Calculated properties

According to PET-OMat-S (machine-learned potential), CrSi4TaTi4 (P3m1) has a formation energy from the elements of 0.10 eV/atom.